Calculations on N2TiZr(11-20) surface (P-6m2) (film 6.2 angstroms in thickness) with PBEsol yield a work function of 2.97 eV.
With rVV10, we obtain for FeB-type HfSi(100) surface (Pnma) (film 13.8 angstroms in thickness) a work function of 3.24 eV.
Calculations on a (001)-oriented film of SbY (with a thickness of about 9 Å) with HSE06 (remark: doubtful: this k-mesh is coarse for a metal) yield a work function of 3.94 eV.
With PBEsol, we obtain for alpha-Co(0001) surface (P63/mmc) (film 9.9 angstroms in thickness) a work function of 5.11 eV. Experimentally, it has a work function of 5.2 eV (single crystal, (0001) face, angle-resolved photoemission).